cesium sodium scandium chloride double perovskite [#225], (001)-plane biaxial strain: -1%
functional: DFT-r2SCAN
remark: doubtful: the result may have an error that comes from the set-up or the analysis
electron effective mass: 2.88 electron masses

As₂BrCa₄H [#166]
functional: DFT-PBEsol
electron effective mass: 0.62 electron masses

InVO4 [I41/a]
functional: rMS-RPBEl
electron effective mass: 1.06 electron masses

KVCl6 [F-43m], +2% uniaxial strain along [111], other dimensions held
functional: DFT-PBEsol
remark: doubtful
electron effective mass: 1.62 electron masses

digallium pentatelluride [#87]
functional: DFT-r2SCAN
electron effective mass: 0.21 electron masses

Fr4ZnP2 [R-3m]
functional: DFT-PBEsol
electron effective mass: 0.21 electron masses

lanthanum yttrium oxide [#74], (100) biaxial strain, ε_∥ = +2%, ε_⊥ = 0
functional: DFT-r2SCAN
electron effective mass: 0.76 electron masses

CN [Pnnm], at 16 GPa
functional: DFT-PBEsol
remark: doubtful: the k-points may have missed a band edge, or a crossing of bands
electron effective mass: 1.01 electron masses

Ba₂Bi₂O₅ [#14], under uniaxial strain of +1.5% in the [010] direction
functional: DFT-r2SCAN
electron effective mass: 0.56 electron masses

CH₄N₂Se [#18], pressure: 3 GPa
functional: r²SCAN+D3(BJ)
electron effective mass: 1.13 electron masses

CsN₂V [#227]
functional: DFT-r2SCAN
electron effective mass: 0.26 electron masses

SiSe2 [P-3m1], +1.5% biaxial strain in the (0001) plane
functional: HSE06+D3
electron effective mass: 0.32 electron masses

C₄Si₃Ti [#38]
functional: sX-LDA
remark: doubtful
electron effective mass: 0.54 electron masses

Ca₁₀N₄S₃Se [#1]
functional: TM
electron effective mass: 0.33 electron masses

Cs2MgSnSe4 [I-42m]
functional: DFT-HSE06
electron effective mass: 0.33 electron masses

BaMgAg2Nb2O8 [P-3]
functional: LAK
electron effective mass: 0.59 electron masses

AgGaMg₂O₃Se [#8]
functional: LMBJ
electron effective mass: 0.32 electron masses

C3H3ClN2O3 [P21/m]
functional: rVV10
electron effective mass: 3.79 electron masses

Ga₂In₂Se₃Te₃ [#8], at the lattice parameters of In₂Ga₂Te₃S₃
functional: rev-vdW-DF2
remark: doubtful: the gap is so narrow that the bands may be inverted
electron effective mass: 0.08 electron masses

F₆GeLiRb [#149]
functional: mBEEF
electron effective mass: 0.67 electron masses

CdMgSe₆Zn₄ [#156], under uniaxial strain of -2.25% in the [11̄00] direction
functional: DFT-r2SCAN
electron effective mass: 0.13 electron masses

B₃N₄Sb [#8], at the lattice parameters of AlB₃N₄
functional: r²SCAN+rVV10
electron effective mass: 0.60 electron masses

C₈H₄Cr₂S₈P₂ [#64]
functional: r²SCAN+rVV10
remark: doubtful
electron effective mass: 3.38 electron masses

Ge₂N₂O [#36]
functional: DFT-r2SCAN
electron effective mass: 0.32 electron masses

C₁₀H₈ClP₃ [#2]
functional: HSE06+D3(BJ)
electron effective mass: 2.10 electron masses

CdGeRb₂Te₄ [#121], at the lattice parameters of Cs₂CdGeTe₄
functional: DFT-PBEsol
electron effective mass: 0.38 electron masses

Ge₂HfO₈Zr [#12]
functional: DFT-PBEsol
electron effective mass: 0.35 electron masses

Al₃As₃GaP [#8]
functional: DFT-PBEsol
remark: doubtful
electron effective mass: 0.33 electron masses

Ag₃KO₆Rb₂ [#12]
functional: DFT-PBEsol
electron effective mass: 0.70 electron masses

ordered Sc₀.₆In₀.₄N [#71]
functional: r²SCAN+SOC
electron effective mass: 0.34 electron masses

ordered Cd₀.₇₅Zn₀.₂₅Te [#160]
functional: AM05
electron effective mass: 0.07 electron masses

ordered Zr₀.₅Ti₀.₅O₂ [#47], under uniaxial strain of -1.2% in the [010] direction
functional: rSCAN
remark: doubtful
electron effective mass: 0.95 electron masses